Calculated properties

formula, space group, theory, remark, bulk modulus [GPa]
Sr₂ScNbO₆, "Fm3̄m, #225", BEEF-vdW, -, 146
Ga₂BP₃, "P3m1, #156", LDA, -, 106
Zn₂OS, "I4̄2d, #122", HISS, -, 113
Mg₂Pt₆C, "Fm3̄m, #225", PET-MAD-S 1.6 (machine-learned potential), -, 164
Ta₃ZrW₂C₃, "P3m1, #156", PET-OMat-S (machine-learned potential), doubtful: the cell is unstable against strain in DFT, 233
CrGe₂, "I4/mmm, #139", LDA, -, 167
TaMoW₂, "P2/m, #10", SevenNet-0 (machine-learned potential), -, 262
LaSc₂InN₄, "P4/mmm, #123", PET-MAD-S 1.6 (machine-learned potential), -, 164